Computed values

cubic Sc2O3 (Ia-3), vacancy of O next to a vacancy of O, in its lowest form at each charge / hybrid DFT (HSE06) (remark: the supercell may bias an open shell's anisotropy; not checked against measurements) / algebraically smallest eigenvalue of P_ij, the elastic dipole tensor, in the -1 charge state with E_F at the valence-band edge (positive if the crystal expands) -0.4 eV / second-largest principal value of the elastic dipole tensor P_ij at q = -1 with the Fermi level at the valence band edge (positive sign for expansion) 1.4 eV / P_1 in the -1 charge state for E_F = E_v (elastic dipole principal values ordered P_1 ≥ P_2 ≥ P_3, positive for dilatation of the crystal) 4.2 eV
4H-SiC, P(Si)–V(C) pair, in its lowest form at each charge / DFT (r2SCAN) (remark: not checked against measurements) / algebraically smallest eigenvalue of P_ij, the elastic dipole tensor, in the -1 charge state with E_F at the valence-band edge (positive if the crystal expands) -22.1 eV / second-largest principal value of the elastic dipole tensor P_ij at q = -1 with the Fermi level at the valence band edge (positive sign for expansion) 3.5 eV / P_1 in the -1 charge state for E_F = E_v (elastic dipole principal values ordered P_1 ≥ P_2 ≥ P_3, positive for dilatation of the crystal) 9.9 eV
WC-type TaN, Pt(Ta) defect / DFT (r2SCAN) (remark: not checked against measurements) / minimum principal component of the elastic dipole tensor (positive = expansive) 1.2 eV / intermediate principal elastic dipole component (sign convention: positive = expansive) 6.3 eV / largest principal value of the elastic dipole tensor (positive for lattice expansion) 6.3 eV
cubic BN, C(N)–H(i) pair, in its lowest form at each charge / hybrid DFT (HSE06) (remark: not checked against measurements) / lowest principal value of the force dipole tensor at defect charge q = 0 (positive when it dilates the crystal) 7.4 eV / middle principal value of the elastic dipole tensor P_ij at q = 0 (positive = expands the crystal) 8.6 eV / largest principal value of the elastic dipole tensor in charge state 0 (positive for lattice expansion) 12.8 eV
alpha-Al2O3 (R-3c), interstitial O next to interstitial O, in its lowest form at each charge / DD-r2SCAN (remark: the supercell may bias an open shell's anisotropy; not checked against measurements) / algebraically smallest eigenvalue of P_ij, the elastic dipole tensor, in the +2 charge state with E_F at the valence-band edge (positive if the crystal expands) 30.1 eV / second-largest principal value of the elastic dipole tensor P_ij at q = +2 with the Fermi level at the valence band edge (positive sign for expansion) 36.7 eV / P_1 in the +2 charge state for E_F = E_v (elastic dipole principal values ordered P_1 ≥ P_2 ≥ P_3, positive for dilatation of the crystal) 50.1 eV
rutile GeO2, Ag(Ge) defect, in its lowest form at each charge / DD-r2SCAN (remark: not checked against measurements) / algebraically smallest eigenvalue of P_ij, the elastic dipole tensor, in the +1 charge state with E_F at the valence-band edge (positive if the crystal expands) 5.7 eV / second-largest principal value of the elastic dipole tensor P_ij at q = +1 with the Fermi level at the valence band edge (positive sign for expansion) 9.1 eV / P_1 in the +1 charge state for E_F = E_v (elastic dipole principal values ordered P_1 ≥ P_2 ≥ P_3, positive for dilatation of the crystal) 13.1 eV
zinc blende Si0.5Ge0.5, Ta(Si) defect, an ordered alloy, in its lowest form at each charge / DD-r2SCAN (remark: not checked against measurements) / lowest principal value of the force dipole tensor at defect charge q = 0 (positive when it dilates the crystal) 4.1 eV / middle principal value of the elastic dipole tensor P_ij at q = 0 (positive = expands the crystal) 6.0 eV / largest principal value of the elastic dipole tensor in charge state 0 (positive for lattice expansion) 7.6 eV
β-Ga2O3, Bi(Ga) defect, in its lowest form at each charge / DFT (r2SCAN) (remark: not checked against measurements) / lowest principal value of the force dipole tensor at defect charge q = 0 (positive when it dilates the crystal) 17.5 eV / middle principal value of the elastic dipole tensor P_ij at q = 0 (positive = expands the crystal) 18.1 eV / largest principal value of the elastic dipole tensor in charge state 0 (positive for lattice expansion) 22.6 eV
β-Si3N4, P(Si)–P(Si) pair, in its lowest form at each charge / DD-r2SCAN (remark: the pair may not be bound; not checked against measurements) / algebraically smallest eigenvalue of P_ij, the elastic dipole tensor, in the +2 charge state with E_F at the valence-band edge (positive if the crystal expands) -12.7 eV / second-largest principal value of the elastic dipole tensor P_ij at q = +2 with the Fermi level at the valence band edge (positive sign for expansion) -9.2 eV / P_1 in the +2 charge state for E_F = E_v (elastic dipole principal values ordered P_1 ≥ P_2 ≥ P_3, positive for dilatation of the crystal) -7.5 eV
Si, C(Si)–N(i) pair, in its lowest form at each charge / DFT (r2SCAN) / algebraically smallest eigenvalue of P_ij, the elastic dipole tensor, in the +1 charge state with E_F at the valence-band edge (positive if the crystal expands) -22.6 eV / second-largest principal value of the elastic dipole tensor P_ij at q = +1 with the Fermi level at the valence band edge (positive sign for expansion) -10.1 eV / P_1 in the +1 charge state for E_F = E_v (elastic dipole principal values ordered P_1 ≥ P_2 ≥ P_3, positive for dilatation of the crystal) 0.0 eV
ZnO, V(Zn)–H(i) pair, in its lowest form at each charge / hybrid DFT (HSE06) (remark: not checked against measurements) / lowest principal value of the force dipole tensor at defect charge q = 0 (positive when it dilates the crystal) 1.2 eV / middle principal value of the elastic dipole tensor P_ij at q = 0 (positive = expands the crystal) 2.3 eV / largest principal value of the elastic dipole tensor in charge state 0 (positive for lattice expansion) 3.0 eV
ordered Hf0.5Zr0.5O2 (Pc), Ga(i) defect, an ordered alloy, in the lowest form on its migration path / hybrid DFT (HSE06) (remark: a rival form or path lies close; not checked against measurements) / algebraically smallest eigenvalue of P_ij, the elastic dipole tensor, in the +1 charge state with E_F at the valence-band edge (positive if the crystal expands) 15.6 eV / second-largest principal value of the elastic dipole tensor P_ij at q = +1 with the Fermi level at the valence band edge (positive sign for expansion) 17.3 eV / P_1 in the +1 charge state for E_F = E_v (elastic dipole principal values ordered P_1 ≥ P_2 ≥ P_3, positive for dilatation of the crystal) 21.1 eV